Simulation summary

When Al in place of one Ni atom in the top plane of the ferromagnetic Ni(100) surface is calculated with rev-vdW-DF2, the vertical position of Al above the clean surface's outermost atoms is 0.14 Å, the Al displacement from the ideal lattice site is 0.14 Å, the shortest d(Al–Ni) is 2.48 Å, the Bader charge on Al is 1.44 e, the change in the slab's magnetic moment is -2.1 μB and the maximum atomic displacement d_max in the host is 0.01 Å.
We ran rev-vdW-DF2 on substitutional Al at the Ni site 0.1 Å below the Ni/Si-terminated NiSi(010) surface (c > a > b cell setting) and found that its vertical position of Al above the clean surface's outermost atoms is 0.45 Å, its Al displacement from the ideal lattice site is 0.67 Å, its shortest d(Al–Ni) is 2.38 Å, its shortest d(Al–Si) is 2.58 Å, its Bader charge on Al is 1.31 e and its maximum atomic displacement d_max in the host is 0.94 Å.
When Al substituting for one Ti atom at a depth of 4.7 Å in Si-terminated C54 TiSi2(111) (axes chosen so that a < b < c) is calculated with rev-vdW-DF2 (remark: the clean surface is partly reconstructed), the vertical position of Al above the clean surface's outermost atoms is -4.80 Å, the Al displacement from the ideal lattice site is 0.12 Å, the shortest d(Al–Si) is 2.54 Å, the shortest d(Al–Ti) is 3.09 Å, the Bader charge on Al is 1.55 e and the maximum atomic displacement d_max in the host is 0.13 Å.
We ran rev-vdW-DF2 on a single Al-for-Ni substitution 3.8 Å under the terminating Si plane of NiSi2(111) (remark: metastable, as a structure with a displaced host atom lies lower) and found that its vertical position of Al above the clean surface's outermost atoms is -3.69 Å, its Al displacement from the ideal lattice site is 0.12 Å, its shortest d(Al–Si) is 2.49 Å, its Bader charge on Al is 1.86 e and its maximum atomic displacement d_max in the host is 0.28 Å.
We ran rev-vdW-DF2 on substitutional Al at the Mo site 5.0 Å below the Si-terminated (112) surface of tetragonal MoSi2 and found that its vertical position of Al above the clean surface's outermost atoms is -4.98 Å, its Al displacement from the ideal lattice site is 0.06 Å, its shortest d(Al–Si) is 2.66 Å, its shortest d(Al–Mo) is 3.14 Å, its Bader charge on Al is 1.66 e and its maximum atomic displacement d_max in the host is 0.24 Å.
When Al substituting for one Pt atom at a depth of 2.3 Å in Pt(111) is calculated with rev-vdW-DF2, the vertical position of Al above the clean surface's outermost atoms is -2.21 Å, the Al displacement from the ideal lattice site is 0.10 Å, the shortest d(Al–Pt) is 2.68 Å, the Bader charge on Al is 2.12 e and the maximum atomic displacement d_max in the host is 0.09 Å.
When Al substituting for one Nb atom at a depth of 4.6 Å in Nb(110) is calculated with rev-vdW-DF2, the vertical position of Al above the clean surface's outermost atoms is -4.56 Å, the Al displacement from the ideal lattice site is 0.01 Å, the shortest d(Al–Nb) is 2.86 Å, the Bader charge on Al is -0.08 e and the maximum atomic displacement d_max in the host is 0.07 Å.
When Ni-terminated δ-Ni2Si(100) with Al substituted for one Si atom 0.6 Å below the surface (c > a > b cell setting) is calculated with rev-vdW-DF2, the vertical position of Al above the clean surface's outermost atoms is -0.70 Å, the Al displacement from the ideal lattice site is 0.13 Å, the shortest d(Al–Ni) is 2.34 Å, the Bader charge on Al is 1.64 e and the maximum atomic displacement d_max in the host is 0.15 Å.
When the Al_Ru substitutional defect in the outermost plane of the stepped Ru(10-15) facet is calculated with rev-vdW-DF2, the vertical position of Al above the clean surface's outermost atoms is 0.08 Å, the Al displacement from the ideal lattice site is 0.08 Å, the shortest d(Al–Ru) is 2.63 Å, the Bader charge on Al is 1.19 e and the maximum atomic displacement d_max in the host is 0.07 Å.
We ran rev-vdW-DF2 on a single Al-for-Mo substitution 2.4 Å under the terminating Si plane of Mo3Si(110) and found that its vertical position of Al above the clean surface's outermost atoms is -2.42 Å, its Al displacement from the ideal lattice site is 0.06 Å, its shortest d(Al–Mo) is 2.50 Å, its shortest d(Al–Si) is 2.50 Å, its Bader charge on Al is 1.67 e and its maximum atomic displacement d_max in the host is 0.10 Å.
When Al in place of one Ti atom 4.2 Å below the TiN(100) surface is calculated with rev-vdW-DF2, the vertical position of Al above the clean surface's outermost atoms is -4.29 Å, the Al displacement from the ideal lattice site is 0.05 Å, the shortest d(Al–N) is 2.03 Å, the Bader charge on Al is 2.42 e and the maximum atomic displacement d_max in the host is 0.08 Å.
We ran rev-vdW-DF2 on substitutional Al at the Ti site 0.8 Å below the Si/Ti-terminated TiSi(210) surface (axes b < c < a) and found that its vertical position of Al above the clean surface's outermost atoms is -0.73 Å, its Al displacement from the ideal lattice site is 0.16 Å, its shortest d(Al–Si) is 2.59 Å, its shortest d(Al–Ti) is 3.10 Å, its Bader charge on Al is 1.42 e and its maximum atomic displacement d_max in the host is 0.14 Å.
We ran rev-vdW-DF2 on Al in place of one Mo atom in the top plane of the Mo(111) surface and found that its vertical position of Al above the clean surface's outermost atoms is 0.15 Å, its Al displacement from the ideal lattice site is 0.15 Å, its shortest d(Al–Mo) is 2.66 Å, its Bader charge on Al is 0.50 e and its maximum atomic displacement d_max in the host is 0.07 Å.